Task: estimate the r²SCAN+rVV10 result for amorphous Si91Ti9 oxide (remark: a learned potential made the glass).
Answer: mean Born charge (O) -1.67 e, mean Born charge (Si) 3.31 e and mean Born charge (Ti) 3.69 e

Q: What does r²SCAN+rVV10 give for amorphous Hf65Ti35 oxide (remark: a learned potential made the glass)?
A: The mean Born charge (Hf) is 5.20 e, the mean Born charge (O) is -2.55 e and the mean Born charge (Ti) is 4.89 e.

Q: What does r²SCAN+rVV10 give for a-ITO (Sn:In = 72:28) (remark: a learned potential made the glass)?
A: The mean Born charge (In) is 3.39 e, the mean Born charge (O) is -2.10 e and the mean Born charge (Sn) is 4.11 e.

Q: What does r²SCAN+rVV10 give for a-Si30.6Ca10.5Al2.6O18N38.3 (remark: a learned potential made the glass)?
A: The mean Born charge (Al) is 2.66 e, the mean Born charge (Ca) is 2.40 e, the mean Born charge (N) is -2.35 e, the mean Born charge (O) is -2.01 e and the mean Born charge (Si) is 3.08 e.